Q: What does SOGGA11 give for monoclinic Mg2CdSc6In3 [C2/m, #12] (remark: doubtful: the cell and its end members may not have kept one structure)?
A: The alloy formation enthalpy from the P4/mmm parent compounds MgSc2In and CdSc2In is 3.158 meV/atom.

Task: estimate the DFT-PBEsol result for MgCd2Sc6In3 [C2/m] (remark: doubtful: the cell and its end members may not have kept one structure).
Answer: alloy formation enthalpy from the P4/mmm parent compounds MgSc2In and CdSc2In 0.730 meV/atom